At the r²SCAN+rVV10 on rescaled r²SCAN geometries level, Br bound to a monovacancy in aluminium [#225] (vacancies in thermal equilibrium, Br2 partial pressure of 1 bar, neglecting compound formation) (remark: not checked against measurements) shows a log10 of the solubility in Br atoms per host atom (100 °C) of -31.5, a log10 of the solubility in Br atoms per host atom (400 °C) of -19.1 and a log10 of the solubility in Br atoms per host atom (800 °C) of -13.3.
At the r²SCAN+rVV10 on rescaled r²SCAN geometries level, a bromine interstitial in hafnium(III) nitride [#225] (host N forced off its site and replaced there by Br, exposed to 1 bar HBr + 1 bar H2, compound formation suppressed) (remark: not checked against measurements; the small cell strains the interstitial, raising its energy) shows a log10 of the solubility in Br atoms per host atom (100 °C) of -147.5, a log10 of the solubility in Br atoms per host atom (400 °C) of -84.0 and a log10 of the solubility in Br atoms per host atom (800 °C) of -54.5.
At the RPBE on rescaled r²SCAN geometries level, a bromine interstitial in tantalum(IV) carbide [#225] (host C forced off its site and replaced there by Br, exposed to 1 bar HBr + 1 bar H2, compound formation suppressed) (remark: not checked against measurements; the small cell strains the interstitial, raising its energy) shows a log10 of the solubility in Br atoms per host atom (100 °C) of -155.5, a log10 of the solubility in Br atoms per host atom (400 °C) of -88.4 and a log10 of the solubility in Br atoms per host atom (800 °C) of -57.1.
According to r²SCAN+rVV10 on rescaled r²SCAN geometries, interstitial Br in Cu [Fm-3m] (under 1 bar of Br2, if no compound forms) (remark: not checked against measurements; the small cell strains the interstitial, raising its energy) has a log10 of the solubility in Br atoms per host atom (100 °C) of -79.8, a log10 of the solubility in Br atoms per host atom (400 °C) of -45.6 and a log10 of the solubility in Br atoms per host atom (800 °C) of -29.7.